Computed values

With DFT-r2SCAN, we obtain for ZrGa2Al (I-4m2) a cell volume per atom of 17 Å³/atom.
With DFT-r2SCAN, we obtain for H6 Mn1 Pu2 (Fm-3m) a cell volume per atom of 10 Å³/atom.
Calculations on BaAlUO5 (C2/c) with r2SCAN+U yield a cell volume per atom of 16 Å³/atom.
Calculations on Cs8Au5At (I-4) with DFT-r2SCAN yield a cell volume per atom of 47 Å³/atom.
Calculations on Mg8Al (I4/mmm) with DFT-r2SCAN yield a cell volume per atom of 22 Å³/atom.
With DFT-r2SCAN, we obtain for YbNi2H6 (P6/mmm) a cell volume per atom of 8 Å³/atom.
With r2SCAN+rVV10, we obtain for C12H10Br2O3 (P-1) a cell volume per atom of 10 Å³/atom.
Calculations on Ag3 Al4 Ga1 La2 (P-4m2) with DFT-r2SCAN yield a cell volume per atom of 21 Å³/atom.